ωB97M(2)//PBE0-D3(BJ) gives the gas-phase reaction SbBr → Sb + Br a bond dissociation enthalpy, ΔH_298 of 252.6 kJ mol⁻¹.
CCSD(T)//PBE0-D3(BJ) predicts that the gas-phase reaction AuMe3(CO) → AuMe3 + CO has a bond dissociation enthalpy, ΔH_298 of 89.8 kJ mol⁻¹.
r2SCAN-D4//PBE0-D3(BJ) gives the gas-phase reaction Si(NMe2)3(OCH2CF3) → Si(NMe2)3 + OCH2CF3 (remark: not checked against measurements) a bond dissociation enthalpy, ΔH_298 of 480.7 kJ mol⁻¹.
ωB97M-V//PBE0-D3(BJ) gives the gas-phase reaction YBr3 → YBr2 + Br (remark: not checked against measurements) a bond dissociation enthalpy, ΔH_298 of 446.3 kJ mol⁻¹, a ΔG (298 K, 1 bar) of 406 kJ mol⁻¹, a ΔG (500 K, 1 bar) of 376 kJ mol⁻¹ and a ΔG (700 K, 1 bar) of 347 kJ mol⁻¹.
ωB97M(2)//PBE0-D3(BJ) predicts that the gas-phase reaction SnCl2(NCMe) → SnCl2 + MeCN (NCMe: acetonitrile) (remark: not checked against measurements) has a bond dissociation enthalpy, ΔH_298 of 54.9 kJ mol⁻¹.
CCSD(T)//PBE0-D3(BJ) predicts that the gas-phase reaction Se(NEt2)2 → Se(NEt2) + NEt2 (remark: not checked against measurements) has a bond dissociation enthalpy, ΔH_298 of 179.7 kJ mol⁻¹.
ωB97M(2)//PBE0-D3(BJ) predicts that the gas-phase reaction Si(OH)(OtBu)3 → Si(OtBu)3 + OH (remark: not checked against measurements) has a bond dissociation enthalpy, ΔH_298 of 577.7 kJ mol⁻¹.
ωB97M(2)//PBE0-D3(BJ) gives the gas-phase reaction SiMe3(OMe) → SiMe2(OMe) + Me a bond dissociation enthalpy, ΔH_298 of 396.2 kJ mol⁻¹.